DFT results

At the BEEF-vdW level, trigonal MoTa₂ [P3̄m1, trigonal] shows a ΔE_f of -0.10 eV atom⁻¹.
According to MACE-MPA-0 (machine-learned potential), Cd4S2SeTe [I-42m] has a G_Hill of 14.06 GPa, a modulus of elasticity (Hill average) of 38.02 GPa, a C11 of 52.79 GPa, a C12 of 37.44 GPa, a C13 of 37.68 GPa and a C33 of 53.96 GPa.
According to vdW-DF2, cubic GaNY₃ [Pm3̄m, cubic] (remark: without LO-TO splitting) has a top zone-centre optical mode of 398 cm⁻¹.
At the MACE-MPA-0 (machine-learned potential) level, rhombohedral Al₃PdSc₂ [R3̄m, rhombohedral] (remark: without LO-TO splitting) shows a top zone-centre optical mode of 406 cm⁻¹.
At the LDA level, hexagonal AgP₂PdSr₂ [P6̄m2, hexagonal] (remark: doubtful: it includes the strain energy of another functional's geometry) shows a ΔE_f of -0.92 eV atom⁻¹.
According to HSE06, TlGaAlP3 [P3m1] has a theoretical bandgap energy of 1.34 eV.
According to rVV10, gamma-InSe [R3m, rhombohedral] (shear strain of +2.25% between the [11̄00] and [112̄0] directions) has a lowest zone-centre optic mode frequency (negative when imaginary) of 37.47 cm⁻¹.
According to SG4, cubic CuGaMgPd [F4̄3m, cubic] has an incompressibility of 121 GPa.
According to HSE06, orthorhombic Ca₃O₄V [Cmmm, orthorhombic] (remark: not the ground state) has a maximum zone-centre phonon frequency ω_max of the modelled cell of 517.6 cm⁻¹ and a highest spin moment of any atom of 2.478 μ_B.
At the LDA level, tetragonal AgGeV [P4/nmm, tetragonal] shows a theoretical bandgap energy of 0.00 eV.
According to PBEsol, MoRu2Si [P4/mmm] has a volume of 13.3 A^3/atom.
At the PET-MAD-S 1.6 (machine-learned potential) level, tetragonal AgLaSi [I4₁md, tetragonal] (-2.4% equibiaxial strain in (001)) (remark: without LO-TO splitting) shows a top zone-centre optical mode of 295 cm⁻¹.